When the F adatom on the mixed Al/Co-terminated CoAl(110) surface (F adlayer at 4.4 at./nm² (3 at./cell), energetically preferred site of the most weakly held atom, rest of the layer still on the surface) is calculated with rev-vdW-DF2, the largest atomic displacement in the host lattice caused by all the cell's fluorine atoms together is 0.17 Å and the host deformation energy E_def (per cell, all F atoms combined) is 0.40 eV.
We ran rev-vdW-DF2 on the transition state for diffusion of S into the Si-terminated C49-TiSi2(021) surface (axes a < c < b, 1.2 S atoms/nm², between its most stable site up to 2.37 Å deep and that 2.37 to 4.73 Å deep) (remark: the real surface would probably be partly covered by its own adatoms) and found that its largest host-lattice atomic displacement u_max is 0.72 Å and its host deformation energy is 3.54 eV.
When Si-terminated hexagonal MoSi2(10-11) slab with H in a subsurface interstitial position (H coverage 9.8 atoms/nm² (7 per cell), most weakly bound atom at its most stable site 2.15–4.3 Å below the surface, the rest staying adsorbed) is calculated with rev-vdW-DF2, the largest atomic displacement in the host lattice caused by all the cell's hydrogen atoms together is 0.28 Å and the host deformation energy E_def (per cell, all H atoms combined) is 1.13 eV.
When interstitial nitrogen beneath the stepped Ru(10-15) surface (N coverage 9.9 atoms/nm² (10 per cell), most weakly bound atom at its most stable site 2.15–4.3 Å below the surface, the rest staying adsorbed) is calculated with rev-vdW-DF2, the largest atomic displacement in the host lattice caused by all the cell's nitrogen atoms together is 0.41 Å and the host deformation energy E_def (per cell, all N atoms combined) is 3.66 eV.
When sub-surface interstitial O below Ni(111) in its ferromagnetic state (most favorable subsurface site in the top 2.15 Å for the most weakly adsorbed atom at a coverage of 4.2 O atoms per nm² (2 per supercell), the rest left on the surface) is calculated with rev-vdW-DF2, the largest atomic displacement in the host lattice caused by all the cell's oxygen atoms together is 0.27 Å and the host deformation energy E_def (per cell, all O atoms combined) is 0.95 eV.